Ga5InAs6 in P3m1
functional: GFN1-xTB (tight binding)
bulk modulus B: 58 GPa

germania (GeO2) in C2/m
functional: PBE
bulk modulus B: 166 GPa
experimental value: GeO2 (rutile type, P42/mnm): bulk modulus = 250 GPa

Mn2CoCuGe2 in P-6m2
functional: MACE-MPA-0 (machine-learned potential)
bulk modulus B: 119 GPa

ordered Mg0.5Cd0.25Zn0.25O in Pm
functional: SevenNet-l3i5 (machine-learned potential)
bulk modulus B: 109 GPa